{"formula": "Mo9B5P", "sg": "Amm2", "case": "middle pair", "xc": "DFT (LDA)", "remark": "doubtful: it includes the strain energy of another functional's geometry", "pair binding energy (negative = bound) [eV]": -0.203}
{"formula": "In2Sc2Cd2O7N", "sg": "Pm, monoclinic", "case": "middle dopant pair", "xc": "DFT-r2SCAN", "remark": "doubtful: it includes the strain energy of another functional's geometry", "pair binding energy (negative = bound) [eV]": 0.106}
{"formula": "Li21Al2Ga12", "sg": "P1, triclinic", "case": "middle dopant pair", "xc": "DFT-PBE", "remark": "doubtful: it includes the strain energy of another functional's geometry", "pair binding energy (negative = bound) [eV]": -0.002}
{"formula": "AlSi5Ge6", "sg": "Cm, monoclinic", "case": "widely separated impurity pair", "xc": "DFT (LDA)", "pair binding energy (negative = bound) [eV]": 0.223}
{"formula": "Cd3Ag2Hg10Te15", "sg": "P1", "case": "close pair", "xc": "AM05", "remark": "doubtful: it includes the strain energy of another functional's geometry", "pair binding energy (negative = bound) [eV]": 0.048}
{"formula": "Ge15P", "sg": "C2/m, monoclinic", "case": "widely separated impurity pair", "xc": "PET-OMat-S (machine-learned potential)", "pair binding energy (negative = bound) [eV]": 0.147}
{"formula": "K4Ta2Sb2O11N", "sg": "Pm", "case": "far pair", "xc": "DFT (LDA)", "remark": "doubtful: it includes the strain energy of another functional's geometry", "pair binding energy (negative = bound) [eV]": -0.062}
{"formula": "Ge3Si12P", "sg": "P1, triclinic", "case": "middle dopant pair", "xc": "DFT-PBEsol", "remark": "doubtful", "pair binding energy (negative = bound) [eV]": 0.033}
{"formula": "Sr3Mg5AlSb6", "sg": "C2/m, monoclinic", "case": "near configuration", "xc": "MACE-MPA-0+D3(BJ) (machine-learned potential)", "pair binding energy (negative = bound) [eV]": 0.174}
{"formula": "GaAl6SiAs8", "sg": "P1", "case": "close pair", "xc": "PBE+D3(BJ)", "remark": "doubtful: it includes the strain energy of another functional's geometry", "pair binding energy (negative = bound) [eV]": -0.131}
{"formula": "In7Sb7S7P2Te12", "sg": "P1, triclinic", "case": "middle dopant pair", "xc": "PBEsol+D3", "remark": "doubtful: it includes the strain energy of another functional's geometry", "pair binding energy (negative = bound) [eV]": 0.538}
{"formula": "HfNb8N9", "sg": "I41md, tetragonal", "case": "widely separated impurity pair", "xc": "vdW-DF-cx", "remark": "doubtful: it includes the strain energy of another functional's geometry", "pair binding energy (negative = bound) [eV]": 0.041}